BaAgO2 [Cmcm] by r2SCAN → ΔEf -1.6 eV per atom
BaEuCl₂F₂ [P4mm, tetragonal] by r2SCAN → ΔEf -3.6 eV per atom
Zn(IO₃)₂·2H₂O [P-1, triclinic] by r2SCAN+rVV10 → ΔEf -0.8 eV per atom
ZnInGaTeS₃ [P1, triclinic] by r2SCAN+rVV10 → ΔEf -0.7 eV per atom
La₂RhCuGe₂ [P-6m2, hexagonal] by r2SCAN → ΔEf -0.8 eV per atom
Mg₃RhIr₂Ga₃ [P-62m, hexagonal] by r2SCAN → ΔEf -0.5 eV per atom
LiSrLaTeO6 [F-43m] by r2SCAN → ΔEf -2.5 eV per atom
LaPdZn₆ [P4/mmm, tetragonal] by r2SCAN → ΔEf -0.3 eV per atom
Ba₅Bi₂O₂ [P4/mmm, tetragonal] by r2SCAN+rVV10 → ΔEf -1.9 eV per atom
WNi₉Si₂ [P4/mmm, tetragonal] by r2SCAN → ΔEf -0.3 eV per atom
HfPd₄In₃ [I4/mmm, tetragonal] by r2SCAN → ΔEf -0.7 eV per atom
Mg₃Hf₂TiN₆ [C2/m, monoclinic] by r2SCAN → ΔEf -1.6 eV per atom
CaYPtCu [Amm2, orthorhombic] by r2SCAN → ΔEf -0.7 eV per atom
MgCrAs₂O₇ [P2₁/c, monoclinic] by r2SCAN+U → ΔEf -1.9 eV per atom
KBaVCl₆ [P-31c, trigonal] by r2SCAN+U+rVV10 → ΔEf -2.1 eV per atom
SrMg₄ [I4/m, tetragonal] by r2SCAN → ΔEf 0.0 eV per atom
IrAuB [Fddd, orthorhombic] by r2SCAN → ΔEf -0.1 eV per atom
Ce₂RhIn₈ [P4/mmm, tetragonal] by r2SCAN → ΔEf -0.6 eV per atom
Y(OH)₂Cl [P2₁/m, monoclinic] by r2SCAN+rVV10 → ΔEf -2.4 eV per atom
CsAgCo2Cl8 [P1] by r2SCAN+U+rVV10 → ΔEf -1.0 eV per atom
MgCoIn5 [P4/mmm] by r2SCAN → ΔEf 0.0 eV per atom
ZrFe4P12 [Im-3] by r2SCAN → ΔEf -0.5 eV per atom
Fr2NbBr4Cl2 [I4/mmm] by r2SCAN+rVV10 → ΔEf -1.7 eV per atom
MnTcO₄F [C2/m, monoclinic] by r2SCAN+U → ΔEf -2.0 eV per atom